DFT results

MS-PBEl gives Co substituting for Si (site 1 of 3) in Ta5Si3 [Fmmm] (1 in 12) an electronic DOS in a window of about ±0.4 eV centered on the Fermi energy of 0.407 states/eV per atom.
vdW-DF2 predicts that the (100) face of tetragonal CuCd2InS4 [I-42m, no. 121] (14.1 Å film) has a calculated smallest valence-to-conduction band gap at the same k-point of 0.879 eV.
MS-PBEl predicts that the (010) face of orthorhombic Y2Ni3B6 [Cmmm, no. 65] (8.6 Å film) has an E_vac − E_F of 3.10 eV.
r2SCAN gives the (11-20) face of Hf2CSe MAX phase (5.1 Å film) a γ_surf of 2.22 J m⁻².